transition-state theory on rev-vdW-DF2//r2SCAN+rVV10 predicts that the reaction [C6H6N]* + Ru(tmm)(CO)3 → [C6H6N]Ru(tmm)(CO)2* + CO (Ru(tmm)(CO)3 = tricarbonyl(trimethylenemethane)ruthenium) at a full inhibitor layer of aniline (bound by aniline + OH* → C6H6N* + H2O; 4.3 per nm²) on amorphous InGaZnO4 with 6.9 OH per nm² (1.16 nm² cell, gas at 10 Pa) (remark: not checked against measurements; from a constrained structure, not a true saddle; one patch of a glass that a learned potential made; the final products' energy is unknown; the slab has a lower form; with estimated vibrations) has a log10 of the site-normalized net reaction rate in s⁻¹ at 150 °C, with competing channels neglected of -43.6, a log10 of the site-normalized net reaction rate in s⁻¹ at 250 °C, with competing channels neglected of -35.4 and a log10 of the site-normalized net reaction rate in s⁻¹ at 350 °C, with competing channels neglected of -29.8.
rev-vdW-DF2//r2SCAN+rVV10 predicts that the reaction Ru(EtCp)2 → C14H17Ru* + H* (by C-H scission; Ru(EtCp)2 = bis(ethylcyclopentadienyl)ruthenium) at a full inhibitor layer of (tert-butyl)(dimethylamino)dimethylsilane (bound by SiMe2(tBu)(NMe2) → SiC8H20N* + ½ H2; 1.9 per nm²), less one molecule per cell, on bare Ru(0001) (1.57 nm² cell) (remark: not checked against measurements; the inhibitors move aside, over an unknown barrier) has a reaction energy from the separated reactants to the adsorbed products of -1.75 eV.
r2SCAN+rVV10 predicts that the reaction O-H* + HfCl4 → O-HfCl3* + HCl at a full inhibitor layer of trichloro(propyl)silane (bound by Si(nPr)Cl3 + H* → SiC3H7Cl2* + HCl; 2.5 per nm²), less one molecule per cell, on amorphous HfO2 with 6.7 OH per nm² (1.19 nm² cell) (remark: one patch of a glass that a learned potential made) has a transition-state H–Cl distance (reacting atoms) of 1.38 Å, a transition-state Hf–O distance (reacting atoms) of 2.16 Å, a transition-state O–H distance (reacting atoms) of 1.48 Å and a transition-state Hf–Cl distance (reacting atoms) of 3.07 Å.
transition-state theory on rev-vdW-DF2//r2SCAN+rVV10 predicts that the reaction MoCl5 → MoCl4* + Cl* at a full inhibitor layer of (dimethylamino)trimethylsilane (bound by SiMe3(NMe2) → SiC5H14N* + ½ H2; 2.0 per nm²) on clean Cu(100) surface (1.01 nm² supercell, gas pressure 10 Pa) (remark: not checked against measurements; an unconfirmed saddle; with estimated vibrations) has a lg(k_rev/s⁻¹), T = 400 °C of 8.3 and a log10 of the reaction probability per impingement at T = 400 °C of -3.0.
transition-state theory on rev-vdW-DF2//r2SCAN+rVV10 predicts that triisobutylaluminium adsorbed on a full inhibitor layer of aniline (bound by aniline → C6H6N* + ½ H2; 2.6 per nm²), less one molecule per cell, on bare Mo(110) (1.54 nm² cell) (remark: not checked against measurements; with estimated vibrations) has an Arrhenius activation energy of molecular desorption at 250 °C of 1.48 eV, a log10 of the molecular desorption rate constant in s⁻¹ at 150 °C of 1.8, a log10 of the molecular desorption rate constant in s⁻¹ at 250 °C of 5.2 and a log10 of the molecular desorption rate constant in s⁻¹ at 350 °C of 7.5.
transition-state theory on r2SCAN+rVV10 gives the reaction Mo(MeCp)(CO)2(NO) → O* + C8H7MoNO2* (Mo(MeCp)(CO)2(NO) = dicarbonyl(methylcyclopentadienyl)(nitrosyl)molybdenum) at a full inhibitor layer of aniline (bound by aniline → C6H6N* + ½ H2; 4.5 per nm²), less one molecule per cell, on clean TiN(100) (1.78 nm² supercell, gas pressure 10 Pa) (remark: not checked against measurements; from a constrained structure, not a true saddle; other bonds change too; the top may be a constrained point on the way into the layer; with estimated vibrations) a lg(k_rev/s⁻¹), T = 250 °C of -18.8.
transition-state theory on rev-vdW-DF2//r2SCAN+rVV10 (no better than guessing on published processes) gives the initial uptake of bis(cyclopentadienyl)dimethylhafnium with no inhibitor on bare Cu(111) vs. a-SiO2 (4.1 OH/nm²) (p_precursor = 10 Pa) (remark: this method missed its lab check on sticking probabilities; first steps on ideal surfaces, not a film's selectivity; one patch of a glass that a learned potential made; the limits are for a further step that takes 1 s or no time; the slab has a lower form; this approach missed its lab check on selectivity; uptake on Cu(111) may be too high) a minimum log10 ratio of the uptake rate on Cu(111) to that on SiO2 at 150 °C of -10.5, a minimum log10 ratio of the uptake rate on Cu(111) to that on SiO2 at 250 °C of -9.3, a minimum log10 ratio of the uptake rate on Cu(111) to that on SiO2 at 350 °C of -8.2, an upper limit of the log10 uptake-rate ratio Cu(111)/SiO2 at 150 °C of -6.8 and an upper limit of the log10 uptake-rate ratio Cu(111)/SiO2 at 250 °C of -6.6.
rev-vdW-DF2//r2SCAN+rVV10 gives the reaction HfCl4 → HfCl3* + Cl* at a full inhibitor layer of imidazole (bound by imidazole → C3H3N2* + ½ H2; 6.1 per nm²), less one molecule per cell, on bare W(110) (1.48 nm² cell) (remark: not checked against measurements; the inhibitors move aside, over an unknown barrier) a reaction energy from the separated reactants to the adsorbed products of -1.22 eV.
RPBE//r2SCAN+rVV10 gives the reaction RuCpEt(CO)2 → C9H9O2Ru* + H* (by C-H scission; RuCpEt(CO)2 = dicarbonyl(cyclopentadienyl)(ethyl)ruthenium) on clean Co(0001) surface (0.84 nm² of surface per supercell) (remark: r2SCAN+rVV10 missed its lab check on barriers) a barrier height measured from the adsorbed state of 0.42 eV and an E_TS relative to the separated reactants of 0.85 eV.
optB88-vdW//r2SCAN+rVV10 predicts that the reaction [C2H3O2]* + HfCl4 → Cl* + [C2H3O2]HfCl3* at a full inhibitor layer of acetic acid (bound by AcOH → C2H3O2* + ½ H2; 5.2 per nm²) on distorted cubic TaN(100), bare (1.54 nm² of surface per supercell) (remark: not checked against measurements; the ideal slab's distortion is peculiar to this cell) has an E_TS relative to the separated reactants of 0.42 eV.
ωB97M-V//r2SCAN+rVV10 gives the reaction MoH2(C5H5)* + H2 → MoH3(C5H5)* + H* (with that H on an atom that held the fragment) on methylated amorphous SiO2 (a model of SiOCH), with 2.8 Si-CH3 and 1.4 OH per nm², carrying the product of O-H* + MoCp2H2 → O-MoH2(C5H5)* + CpH (1.45 nm² cell) (remark: not checked against measurements; one patch of a glass that a learned potential made; the slab may have a lower form) a barrier height measured from the adsorbed state of 1.43 eV, an E_TS relative to the separated reactants of 1.19 eV and a reaction energy from the separated reactants to the adsorbed products of 0.98 eV.
rev-vdW-DF2//r2SCAN+rVV10 predicts that tricarbonyl(trimethylenemethane)ruthenium adsorbed on a full inhibitor layer of butylphosphonic acid (bound by BuPO3H2 + OH* → PC4H10O3* + H2O; 3.4 per nm²) on a-MoO3 surface (4.1 OH nm⁻²) representing the native oxide of molybdenum (1.46 nm² of surface per supercell) (remark: not checked against measurements; one patch of a glass that a learned potential made) has a molecular adsorption energy (negative if bound) of -0.49 eV.
transition-state theory on ωB97M-V//r2SCAN+rVV10 gives the reaction Si3H8 → SiH(SiH3)2* + H* on Si0.5Ge0.5(100)-(2×1):Cl (1 Cl per dimer atom) (1.22 nm² supercell, gas pressure 10 Pa) (remark: r2SCAN+rVV10 missed its lab check on sticking probabilities; one random arrangement of the alloy; the product can fall back, so it assumes a further step that takes 1 s; with estimated vibrations) a log10 of the site-normalized net reaction rate in s⁻¹ at 150 °C, with competing channels neglected of -19.0, a log10 of the site-normalized net reaction rate in s⁻¹ at 250 °C, with competing channels neglected of -15.6, a log10 of the site-normalized net reaction rate in s⁻¹ at 350 °C, with competing channels neglected of -14.6 and a log10 of the site-normalized net reaction rate in s⁻¹ at 450 °C, with competing channels neglected of -14.5.
transition-state theory on r2SCAN+rVV10 gives the reaction Ru(EtCp)2 → Ru(EtCp)* + EtCp* (Ru(EtCp)2 = bis(ethylcyclopentadienyl)ruthenium) at a full inhibitor layer of butanethiol (bound by BuSH → C4H9S* + ½ H2; 7.0 per nm²), less one molecule per cell, on clean Rh(111) surface (0.99 nm² supercell, gas pressure 10 Pa) (remark: not checked against measurements; a surface atom is drawn up, over an unknown barrier; from a constrained structure, not a true saddle; r2SCAN+rVV10's magnetism here may be an artefact; the reference layer relaxed to a lower form; with estimated vibrations) a log10(A / s⁻¹) for the reaction from the adsorbed state at 250 °C of 13.0 and a common logarithm of the forward reaction rate coefficient (per second, from the adsorbed state) at 250 °C of -41.0.
transition-state theory on r2SCAN+rVV10 gives the reaction MoCl5 → MoCl3* + Cl* + Cl* (in which further bonds part too) on ZnO(0001) (wurtzite, hydroxylated, bridging OH 5.6/nm²) (1.08 nm² supercell, gas pressure 10 Pa) (remark: this method missed its lab check on sticking probabilities; a lower path may exist; includes a rearrangement of the surface; other bonds change too; the polar slab has an unscreened field) an Arrhenius activation energy E_a with the adsorbed state as initial state, T = 250 °C of 0.54 eV, a log10(A / s⁻¹) for the reaction from the adsorbed state at 250 °C of 13.2 and a common logarithm of the forward reaction rate coefficient (per second, from the adsorbed state) at 250 °C of 8.0.
transition-state theory on r2SCAN+rVV10 predicts that the reaction O-H* + MoO2(acac)2 → O-MoO2(acac)* + Hacac (MoO2(acac)2 = bis(acetylacetonato)dioxomolybdenum) at a full inhibitor layer of (dimethylamino)trimethylsilane (bound by SiMe3(NMe2) + H* → SiC3H9* + C2H7N; 2.7 per nm²) on amorphous Al2O3 surface with an OH density of 7.2 nm⁻² (1.11 nm² supercell, gas pressure 10 Pa) (remark: not checked against measurements; from a constrained structure, not a true saddle; one patch of a glass that a learned potential made; the slab has a lower form; the true top may be higher; with estimated vibrations) has a log10 of the site-normalized net reaction rate in s⁻¹ at 150 °C, with competing channels neglected of -9.6, a log10 of the site-normalized net reaction rate in s⁻¹ at 250 °C, with competing channels neglected of -8.6 and a log10 of the site-normalized net reaction rate in s⁻¹ at 350 °C, with competing channels neglected of -8.0.
optB88-vdW//r2SCAN+rVV10 gives the reaction [C8H17O3P]H* + Ru(EtCp)2 → [C8H17O3P]Ru(EtCp)* + EtCpH (Ru(EtCp)2 = bis(ethylcyclopentadienyl)ruthenium) at a full inhibitor layer of octylphosphonic acid (bound by OctPO3H2 + NH2* → PC8H18O3* + NH3; 4.3 per nm²), less one molecule per cell, on amorphous Si3N4 film surface with NH2 and NH site densities of 4.3 and 4.3 nm⁻², respectively (1.16 nm² of surface per supercell) (remark: not checked against measurements; from a constrained structure, not a true saddle; its edge-sharing tetrahedra may be unusually reactive; one patch of a glass that a learned potential made; the reference layer relaxed to a lower form; the slab has a lower form) an E_TS relative to the separated reactants of 0.95 eV and a barrier height measured from the adsorbed state of 1.81 eV.
r2SCAN+rVV10 gives the reaction Ru(PhEt)(Et-chd) → Ru(PhEt)* + Et-chd (Ru(PhEt)(Et-chd) = (1-ethyl-1,4-cyclohexadiene)(ethylbenzene)ruthenium) on w-CoO(0001) with a bridging OH density of 5.7 × 10¹⁴ cm⁻² (Co native oxide model) (1.40 nm² of surface per supercell) (remark: not checked against measurements) a reaction energy from the separated reactants to the adsorbed products of -0.49 eV, a reaction energy between isolated reactants and isolated products of 0.29 eV, an E(separated products) − E(separated reactants), with the surface annealed of 0.10 eV and an energy required to desorb the gaseous product of 0.78 eV.
RPBE//r2SCAN+rVV10 predicts that the reaction Ru(dmpd)2 → C14H21Ru* + H* (by C-H scission; Ru(dmpd)2 = bis(2,4-dimethylpentadienyl)ruthenium) on clean Pt(111) surface (1.07 nm² of surface per supercell) (remark: r2SCAN+rVV10 missed its lab check on barriers; a higher saddle may lie on the way; its electronic state is in doubt; the adsorbed molecule has a nearly broken bond) has a barrier height measured from the adsorbed state of 1.09 eV.